[PBEsol] bcc Mo Σ3(110) twist GB with C solute, areal solute density 1.19 atoms/nm² (remark: the same calculation in r2SCAN missed its lab check): segregation energy at the most favorable segregation site, referenced to the lowest-energy bulk Mo site (negative means segregation is favorable) = -1.25 eV
[LAK on r2SCAN geometries] amorphous 5:1:6 indium-gallium-zinc oxide, Ga atom (bonded to 5 O at 1.89 to 1.99 Å), no defects, quench #3 (remark: such values missed their lab check; a learned potential made the glass; the sign means little, as η is near 1): gallium-71 quadrupolar coupling C_Q = -12.7 MHz
[r2SCAN + transition-state theory with r2SCAN vibrations] Hf2Si (I4/mcm, No. 140), 0.2 at.% Hf-rich (remark: this method missed its lab check on diffusion in compounds; a lower path may exist): local Arrhenius slope −kB ∂ln D/∂(1/T) at 300 °C for net-transport, non-tracer D of Hf within the basal plane = 5.92 eV, lg(D⊥c/(cm²/s)) of Hf, net-transport non-tracer diffusivity, T = 100 °C = -82.2, lg(D⊥c/(cm²/s)) of Hf, net-transport non-tracer diffusivity, T = 300 °C = -54.3, lg(D⊥c/(cm²/s)) of Hf, net-transport non-tracer diffusivity, T = 400 °C = -46.5, basal-plane Arrhenius prefactor of the net-transport diffusivity of Hf, not tracer = 0.007 cm²/s, activation volume for net-transport (non-tracer) diffusion of Hf in the basal plane = 0.77 atomic volumes
[HSE06] tetragonal (P42/nmc) Hf0.5Zr0.5O2 co-doped with 3.12 at.% Sc and 3.12 at.% P (cation basis), no applied stress, one SQS realization with cell contents Hf15Zr15ScPO64 (remark: not checked against measurements): ⟨ε∞⟩ = 4.53
[scalar-relativistic r2SCAN] neutral Ne atom interacting with a neutral Br atom in vacuum, sign convention: + for a positive Br end, state: lowest found: electric dipole moment at an internuclear distance of 0.45 Å = 0.46 D, electric dipole moment at an internuclear distance of 0.5 Å = -0.49 D, electric dipole moment at an internuclear distance of 0.6 Å = -0.16 D, electric dipole moment at an internuclear distance of 0.7 Å = 0.00 D, electric dipole moment at an internuclear distance of 0.8 Å = -0.30 D, electric dipole moment at an internuclear distance of 0.9 Å = -0.64 D
[HSE06 on r2SCAN geometries] a-InGaZnO4 cooled at a rate of 3 × 10¹² K/s, In atom (neighbours O at 2.05, 2.07, 2.13, 2.30, 2.39 and 2.51 Å; nearest metal Zn at 2.94 Å; 2.57 Å from the defect) at an O vacancy (charge +2; the missing O was bonded to 3 In; nearest metals In at 2.3 Å, In at 2.6 Å, In at 2.7 Å, Ga at 2.8 Å and Ga at 3.1 Å) (remark: such values missed their lab check, which had only other elements; a learned potential made the glass; the sign means little, as η is near 1): ¹¹⁵In C_Q = 374 MHz, asymmetry parameter of the nuclear quadrupole interaction = 0.95
[r²SCAN] Zn atom dissolved interstitially in amorphous LaAlO3, EF at midgap (remark: not checked against measurements; a learned potential made the glass): charge state with the lowest formation energy = 2 e
[detailed balance with unit sticking on optB88-vdW//rev-vdW-DF2] AlH(N(CH3)2)2(ad) on the (111) face of Al3Sc ending in a mixed Al–Sc layer (remark: the same calculation in rev-vdW-DF2 missed its lab check on binding energies): log10 k_des (s⁻¹) at 200 °C = -4.2, log10 k_des (s⁻¹) at 300 °C = -0.3, log10 k_des (s⁻¹) at 400 °C = 2.4
[PBEsol ΔSCF on HSE06 geometries] HfSiO4-on-silicon system with (001) substrate orientation, Hf atom (bonded to 5 O at 1.94 to 2.22 Å; 6.9 Å into the amorphous HfSiO4 from the interface) in a stack (remark: atoms' shifts narrowly missed their lab check; one small model of the interface; a final state kept from drawing electrons into an empty level; the frozen core made Hf's shifts 21% too large in test molecules): EB − ⟨EB⟩ for Hf 4f (average taken inside the amorphous HfSiO4) = 0.08 eV, initial-state Hf 4f core-level shift with respect to the average line position inside the a-HfSiO4 = -0.11 eV, final-state contribution to the Hf 4f core-level shift relative to the mean line inside the amorphous HfSiO4 = 0.19 eV
[rev-vdW-DF2] F_Si in IrSi(011) (Si termination, depth 2.7 Å), lattice parameters b < a < c (remark: this method missed its lab check on pure metals): F-for-Si substitutional energy with μ(F) = E(HF, gas) − ½E(H2, gas) and μ(Si) = E(solid Si) per atom = 4.90 eV, ΔE_seg (this site minus the equivalent site at 4.5 Å depth) = 0.52 eV
[rev-vdW-DF2] H transfer to the surface (Si3H8* → SiH3SiHSiH3* + H*) on the Si-terminated (112) slab of tetragonal MoSi2 with a preadsorbed O layer of 12.1 atoms nm⁻², A = 1.24 nm² (remark: this method missed its lab check on clean surfaces' barriers; the layer has a lower arrangement that the search missed; the surface itself rearranges; may include a further rebuilding of the surface): transition-state energy relative to the gas-phase reactant = 0.46 eV
[PBEsol + Boltzmann transport with a constant mean free path] RuB2 (Pmmn, No. 59), r2SCAN cell and atomic positions, with b > c > a (remark: the same calculation in r2SCAN missed its lab check; a component's sign depends on the scattering that is assumed): normal Hall coefficient at 295 K (low field along a, negative for n-type conduction) = -2.50 ×10⁻¹⁰ m³/C, ordinary Hall coefficient R0 at 295 K in a weak field parallel to b (negative for electron-like carriers) = -1.69 ×10⁻¹⁰ m³/C, low-field ordinary Hall coeff. (295 K, B ∥ c, n-type negative) = 3.78 ×10⁻¹⁰ m³/C, direction-averaged initial slope dρ_H/dB of the ordinary Hall resistivity at 295 K (negative if electron-like) = -0.138 ×10⁻¹⁰ m³/C
[PBEsol] wurtzite GaN with La on 4.17% of the cation sites, stress-free, one quasi-random Ga46La2N48 cell, lowest unconstrained path found for polarization reversal in 48 formula units (remark: not checked against measurements): energy barrier to polarisation reversal, ΔEb = 100.5 meV per formula unit
[ωB97M-V//ωB97X-D3(BJ)] the gas-phase dissociative electron attachment e⁻ + CH2I2 → CH2I⁻ + I (remark: not checked against measurements): reaction threshold energy from thermochemistry at 0 K = 0.97 eV
[HISS + transition-state theory with r2SCAN prefactors] interstitial hydrogen in amorphous gallium zinc oxide (Ga:Zn = 2:1), 168-atom model no. 4 (remark: a learned potential made the glass; the activation energy is too high, to judge by measurements): Ea of defect diffusion in charge state +1, 100–400 °C = 1.61 eV, log10 of the frequency factor D0 for diffusion in cm²/s, charge +1, 100–400 °C = -0.4
[r²SCAN] AlTa2C (P6_3/mmc, No. 194), Co diffusion by exchange with a vacancy, Al-site substitutional–vacancy pair, vacancy also on the Al site (remark: this method missed its lab check; a lower path may be missing; diffusion in real samples may be far faster): diffusion activation energy at the equilibrium vacancy concentration, bulk Al reference = 3.94 eV
[r2SCAN+rVV10] wurtzite AlN:Ge with 12.5% cation-site substitution and 4.17% of cation sites vacant for charge compensation, no applied stress, one SQS realization with cell contents Al40Ge6N48 (remark: not checked against measurements): lattice constant a = 3.112 Å, lattice constant c = 4.988 Å
[ωB97M-V//r2SCAN+rVV10] amorphous Al2O3 with 7.2 OH per nm², reaction AlMe3 → AlMe2* + Me* (AlMe3 = trimethylaluminium) at a full inhibitor layer of (dimethylamino)trimethylsilane (bound by SiMe3(NMe2) + H* → SiC3H9* + C2H7N; 2.7 per nm²), less one molecule per cell,, 1.11 nm² cell (remark: not checked against measurements; one patch of a glass that a learned potential made; the slab has a lower form): ΔE_rxn (separated reactants → adsorbed products) = -0.10 eV
[RPBE] AlN (P6_3mc, No. 186), ordered alloy with P on 1 of 8 N sites, wurtzite-type, uncharged Al8N7P cell in space group P3m1, [0001] tensile loading with all other stresses relaxed to zero: σ_true at 1% tensile strain = 2.72 GPa, σ_true at 2.5% tensile strain = 6.84 GPa, σ_true at 5% tensile strain = 13.5 GPa, σ_true at 7.5% tensile strain = 19.5 GPa, σ_true at 8.8% tensile strain = 22.0 GPa, σ_true at 10% tensile strain = 24.1 GPa
[scalar-relativistic Hartree-Fock] neutral F atom interacting with a neutral Cr atom in vacuum, lowest-energy state found, separate α and β spatial orbitals (remark: unlike r2SCAN's): difference between the numbers of majority- and minority-spin electrons at 0.9 Å = 3
[HISS] monoclinic HfO2, Re incorporated on the Hf sublattice (ReHf), net magnetization 2 μB (q = -1), 3 μB (q = -2) (remark: one charge is never the lowest (negative U); the spin is unsure): mass-weighted displacement ΔQ between charge states -1 and -2 = 13.07 amu^½ Å, largest shift in atomic position between the relaxed -1 and -2 charge states = 0.89 Å
[PBEsol ΔSCF on r2SCAN+rVV10 geometries] (101) surface of α-cristobalite SiO2 with a single-silanol density of 4.9 nm⁻², Hf atom (in C7H20HfN3; bonded to 3 N, and to 2 O of the surface) of the adsorbed product of the step O-Hf(NEtMe)3* + MeNH2 → O-Hf(NHMe)(NEtMe)2* + HNEtMe (earlier: Hf(NEtMe)4 binds at O-H and loses NEtMe as HNEtMe), coverage = 0.61/nm2 (remark: its lab check passed, but had no case like this; its calibration, in a metal, may not carry over; the product may have lower forms; less sure for a transition metal in a compound): Hf 4f7/2 core ionization energy (relative to the vacuum level of the surface with no adsorbate, calibrated using one experimental peak) = 20.67 eV
[ωB97X-D3(BJ)] the gas-phase reaction WCl5 + Si(NH2)4 → W(NH2)Cl4 + SiCl(NH2)3, second reactant: a molecular model of an amino group; surface modeled: silicon nitride (remark: another of the model's groups binds in the highest saddle, which may lie too low): activation entropy at 298 K and 1 bar relative to the separated reactants on the doublet surface = -205.5 J/(mol K), ΔZPVE from the separated reactants to the doublet TS = 18.2 kJ mol⁻¹
[LC-ωPBE-D3(BJ)/SMD//B3LYP-D4] the aqueous oxidation of the Si-H bond of SiH(SiH3)2-H (a cluster model of silicon) by HOCl, 3 further explicit waters, etchant at 1 mol/L, one-step oxidation (remark: this method missed its lab check; the change with temperature is unreliable; B3LYP-D4 and ωB97M-V disagree, so the saddle may be misplaced): lg(k/s⁻¹) per bond from Eyring theory at 80 °C and c(etchant) = 1 mol/L = -14.0